Calculated properties

clean Si(001)-2×1, strained by +3.0% in its plane, neutral Pb atom on Si's site, 2.51 nm² cell / r2SCAN+rVV10 / mean distance from lead in the sixth atomic layer to its bonded host neighbours 2.61 Å / d̄(Pb–host), ninth layer 2.60 Å